DFT results

the tetragonal TiAl3(001)/trigonal Mg3Sb2(0001) contact was studied in r²SCAN+rVV10 with HSE06 band edges (remark: this method failed a lab check: a barrier's change between two metals on one substrate), where its n-type Schottky barrier height equals -0.28 eV and its p-type Schottky barrier height equals 0.80 eV. Within r²SCAN+rVV10 with HSE06 band edges, I-43d Sc4C3(110) on Fm-3m Li2Se(110) is found to have a valence band offset of Sc4C3 with respect to Li2Se of 2.90 eV and a conduction band offset of Sc4C3 with respect to Li2Se of 0.20 eV. Within r²SCAN+rVV10 with HSE06 band edges, tetragonal SrTiN2(001) on top of hexagonal MoS2(0001) is found to have a valence band offset of SrTiN2 with respect to MoS2 of 0.68 eV and a conduction band offset of SrTiN2 with respect to MoS2 of 1.15 eV. Within r²SCAN+rVV10, orthorhombic Zn2SnO4(001) [spinel (100)] grown on tetragonal CdSnAs2(100) is found to have a shortest nearest-neighbour distance across the interface of 1.86 angstrom. Within r²SCAN with hybrid band edges, amorphous Nb0.8Ti0.2O2.4 on monolayer WS2 (remark: a learned potential made the glass; this method failed its lab check) is found to have an electron barrier height of -0.095 eV and a hole barrier height of 3.30 eV. Within r²SCAN+rVV10 with HSE06 band edges, the interface between Ag(111) and KCl(110) is found to have an n-type Schottky barrier height of 2.83 eV. Within r²SCAN+rVV10, F-43m GaAs(100) on I-42d ZnSnAs2(100), fit 3 (remark: not checked against measurements) is found to have a valence band offset of GaAs with respect to ZnSnAs2 of -0.23 eV and a conduction band offset of GaAs with respect to ZnSnAs2 of 0.42 eV. HfRu on Si(111) was studied in r²SCAN with HSE06 band edges (remark: this method failed its lab check), where its n-type Schottky barrier height equals 0.57 eV and its p-type Schottky barrier height equals 0.54 eV. Within DFT-r2SCAN, the Ta2C/4H-SiC(000-1) interface is found to have an interfacial energy σ of 1.34 J/m². Within DFT-r2SCAN, the Ni3Sn4/InGaP2(110) interface is found to have an interfacial energy σ of 0.78 J/m². Within r²SCAN+rVV10, hexagonal Hf2S(10-10) grown on trigonal BiPO4(0001) (remark: this method failed a lab check: work of separation) is found to have an ideal work of separation of 2.14 J/m². Within r²SCAN with HSE06 band edges, the PdSn/Si(100) interface (remark: this method failed its lab check) is found to have an n-type Schottky barrier height of 0.58 eV and a p-type Schottky barrier height of 0.54 eV.